Simulation summary

Q: What does LAK on r²SCAN geometries give for a Zn atom (bonded to 4 O; 2.36 Å from the defect) at interstitial H (charge -1; as a hydroxyl; nearest metals Zn at 2.4 Å, Ga at 2.4 Å, Zn at 2.7 Å, In at 3.1 Å and In at 3.3 Å) in amorphous InGaZnO4 (remark: such values missed their lab check; a learned potential made the glass; metals trap two of the electrons, and in HSE06 such forms are almost never as stable as charge +1; includes a lasting rearrangement of the glass; the sign means little, as η is near 1)?
A: The QCC C_Q for Zn-67 is -22.1 MHz.